Nb2YK3O8 (#164) by r²SCAN -> E_form -2.8 eV atom⁻¹
Rh7Ru (#225) by PET-OMAD-S (machine-learned potential) -> E_form 0.0 eV atom⁻¹
GaCuV2 (#123) by HSE -> E_form -0.2 eV atom⁻¹
ordered Cs0.5Rb1.5Te0.5Se0.5 (#24) by SevenNet-0 (machine-learned potential) -> E_form -1.0 eV atom⁻¹
Y2Si3Ge (C2221) by BEEF-vdW -> E_form -0.5 eV atom⁻¹
ordered SrS0.8Se0.2 (#12) by PET-OMat-S (machine-learned potential) -> E_form -2.1 eV atom⁻¹
Ca3GeO5 (P-43m) by HSE -> E_form -2.6 eV atom⁻¹
YSc5O9 (#156) by r2SCAN+rVV10 -> E_form -3.8 eV atom⁻¹
K6H4IBr (#12) by PET-OMat-S (machine-learned potential) -> E_form -0.7 eV atom⁻¹
SrMgSi (P42/mmc) by r²SCAN -> E_form -0.1 eV atom⁻¹
Co2ZrLa (#123) by HSE -> E_form 0.2 eV atom⁻¹
RhMn2Ge (#123) by MS-B86bl -> E_form -0.3 eV atom⁻¹